Calculated properties

Compound; Symmetry; Case; experiment; Method; Remark; Result
PtSnTiSe6; Cm; 2D sheet, layer number N = 1; -; DFT-LDA; -; IP 5.5 eV
MnP-type NiSi; Pnma; (001) face, film 13.7 angstroms in thickness; -; DFT-LDA; -; surface energy γ 2.2 J m-2
ZrCl4; P-1; Br replacing Cl (1-fold site), site fraction 1/24; -; rev-vdW-DF2; doubtful: it relaxed to a cell whose proportions differ from the given one's by over 8%; energy of substitution 0.4 eV
AlGa2In2As5; R3m; -; -; PET-OMAD-S (machine-learned potential); -; ΔEf -0.3 eV atom⁻¹
SnSiO4; Cmmm; (010) face, film 9.6 angstroms in thickness; -; HSE06@PBE; -; calculated smallest direct gap 3.298 eV
SnNiBr6; R3; 2D sheet, layer number N = 1; -; HSEsol; -; total magnetic moment per atom 0.2 μ_B/atom
Sn6C5Ge; P3m1; As substituting for C (site 5 of 5), 1 in 15; -; PET-MAD-S 1.6 (machine-learned potential); doubtful: it includes the strain energy of another functional's geometry; energy of substitution -0.7 eV
NaTl; Fd-3m; -; formation enthalpy -9 kcal/mol (298 K); PBE+D3(BJ); doubtful: it includes the strain energy of another functional's geometry; ΔEf -0.1 eV atom⁻¹
MoTiS2Se2; P-6m2; neutral S-on-Se antisite defect, relative to the pure elements, supercell of 24 atoms; -; PBE+D3(BJ); -; defect formation enthalpy ΔHf -0.5 eV
ZnCdTe2; P3m1; -; -; bond-order (force field); -; mean atomic volume 31 A^3/atom
cubic CaF2; -; O replacing F, site fraction 1/32; -; SevenNet-0 (machine-learned potential); -; energy of substitution 3.6 eV
Fe3Al2Si3; P-1; (010) surface, 11.8 Å film; -; DFT-LDA; doubtful: it includes the strain energy of another functional's geometry; surface energy γ 2.2 J m-2
Nb4As3P; Cm; C replacing P, site fraction 1/6; -; r2SCAN+D3(BJ)-ATM; doubtful: it includes the strain energy of another functional's geometry; energy of substitution 2.8 eV
GeSi5N8; I-4; O replacing N (next to 1 Ge and 2 Si), site fraction 1/16; -; PBE0@PBE; -; "calculated maximum bandgap in the neighbourhood of the Fermi energy 1.942 eV; calculated electronic gap between occupied and empty levels 1.800 eV; total spin magnetic moment of the cell 0.985 μ_B; max. atomic spin moment ms 0.221 μ_B"
Ga8Te2Se3S3; P3m1; Fe replacing Ga (site 2 of 8), site fraction 1/24; -; PBE+D3(BJ); doubtful: the moment doesn't fit the electron count, so bands are partly filled on this k-mesh; "total spin magnetic moment of the cell 3.915 μ_B; max. atomic spin moment ms 2.892 μ_B"
Fe; Fm-3m; (111) face, film 9.8 angstroms in thickness; Fe (Im-3m): work function 4.3 eV (single crystal, (111) face); GGA-PBE; doubtful; WF 5.1 eV
ZrHf2S6; C2/m; -; -; PBE+D3(BJ); -; bulk elastic modulus 40 GPa
Ti2SiGe; Pmmm; -; -; GGA-PBE; -; "lattice constant a 3.661 angstrom; lattice parameter b 3.789 angstrom; c-axis length 4.457 angstrom"
CrO3; Ama2; neutral vacancy on the O sublattice (site 3 of 3), 32-atom supercell; -; rVV10; -; "total spin magnetic moment of the cell 2 μ_B; max. atomic spin moment ms 0.479 μ_B"
BaSeS3; P21/m; (001) surface, 6.8 Å film; -; GGA-PBEsol; -; conduction band minimum below the vacuum level 3.7 eV
monoclinic InSe; C2/m; 2D sheet, 4 monolayers; -; HSE06@PBE; -; IP 5.8 eV
HfSn2Se6; C2/m; neutral Hf-on-Sn antisite, 27-atom cell, from the pure elements; -; GGA-PBE; doubtful: it includes the strain energy of another functional's geometry; defect formation enthalpy ΔHf -3.0 eV
BN; -; Si replacing B in a sheet, site fraction 1/16; -; GGA-PBE; -; "lattice constant a 2.523 angstrom; thickness d from the bottommost to the topmost atom 1.169 angstrom; ⟨d⟩ from the doped site to its 3 NNs 1.722 angstrom; relative variation of the area per atom 0.953 %"
BiAl3AsSb; P3m1; -; -; HSE; -; calculated smallest direct gap 0.522 eV